{"compound": "TlNaO", "space_group": "#186", "method": "DFT (PBEsol)", "unit-cell edge length a [Å]": 3.467, "c lattice constant [Å]": 11.41, "crystallographic density Dx [g/cm3]": 6.806, "⟨dNN⟩ [Å]": 2.349, "minimum first-shell coordination distance d_min of Tl [Å]": 2.453, "longest Tl–neighbour distance in the first coordination sphere [Å]": 2.453}